At the r2SCAN+rVV10 level, AmCl3·6H2O (No. 13) shows a Bader partial charge averaged over Am sites of 2.24 e, a Bader partial charge averaged over O sites of -1.24 e, a Bader partial charge averaged over H sites of 0.62 e and a Bader partial charge averaged over Cl sites of -0.73 e. According to r2SCAN meta-GGA, Ba2SrCu2 (P4/mbm) has a Bader partial charge averaged over Ba sites of 0.93 e, a Bader partial charge averaged over Sr sites of 0.61 e and a Bader partial charge averaged over Cu sites of -1.23 e. According to r2SCAN meta-GGA, rutile TaO2 (P42/mnm) has a Bader partial charge averaged over Ta sites of 2.59 e and a Bader partial charge averaged over O sites of -1.29 e. According to r2SCAN meta-GGA, LaScPt2Al (I-4m2) has a Bader partial charge averaged over La sites of 1.61 e, a Bader partial charge averaged over Sc sites of 1.55 e, a Bader partial charge averaged over Pt sites of -2.32 e and a Bader partial charge averaged over Al sites of 1.49 e.